Task: estimate the r2SCAN result for SnGeSi4 (P3m1) (remark: without LO-TO splitting).
Answer: highest zone-center phonon frequency 492 cm-1

Q: What does LDA give for CsCl-type ScCu?
A: The density of states within about 0.4 eV of the Fermi level is 0.821 states/eV per atom.